DFT results

When monticellite (MgCaSiO4) is calculated with an optimally tuned hybrid (PBE-based), the theoretical energy difference ΔEg between the smallest direct and fundamental band gaps using the optimally tuned (OT) hybrid is 0.00 eV, the tuned short-range exact-exchange mixing parameter is 35.5 % and the spatial spread of the Wannier orbital on which the hybrid functional is tuned is 1.13 Å². When HfBi intermetallic [#129] is calculated with r2SCAN+D4, the volume is 27 Å3/atom.